formula & space group & case & method & formation energy [eV per atom] & measured \\
\hline
Fe3Al4 & C2/m & - & r²SCAN & -0.25 & - \\
Er3Cu3AlSi2 & Cmc2_1, No. 36 & - & r²SCAN & -0.62 & - \\
NiCu11Ge3Sb & P2_1/m, No. 11 & - & HSE & -0.04 & - \\
KY2Th6Al14Te2 & R-3m, No. 166 & - & r²SCAN & -0.66 & - \\
CuTa2O6 & Immm & - & r2SCAN+U & -2.65 & - \\
Ba8Zr3TiSe2S14 & Cmmm, No. 65 & no spin & vdW-DF3-opt2 & -2.01 & - \\
NiPd & C2/m, No. 12 & - & r²SCAN & 0.04 & - \\
Sr4La5In5Ta2O24 & P1, No. 1 & - & r²SCAN & -2.97 & - \\
Li7Ag2As3 & P6_3cm, No. 185 & - & r2SCAN+rVV10 & -0.63 & - \\
beta-GaS & P63/mmc & - & r²SCAN & -0.78 & formation enthalpy -209.3 kJ/mol (298 K) \\
Ba8Ta16PoO24(PO3)(PO4)15 & R3, No. 146 & - & r²SCAN & -2.92 & - \\
Li2Ca9BiNi4Si8O32 & P1 & - & r²SCAN & -2.78 & - \\